First-principles data

We ran r²SCAN on rhombohedral Cu3VS3Te [No. 160] and found that its frequency of the lowest Γ-point optical mode (negative values denote imaginary frequencies) is 80.56 1/cm.

When monoclinic C8H18N2Te4 [No. 12] (under biaxial strain of +0.75% in the (100) plane) is calculated with HSE06+D3(BJ), the calculated Eg (direct) is 1.736 eV and the orientationally averaged effective hole mass (harmonic average) is 1.020 mₑ.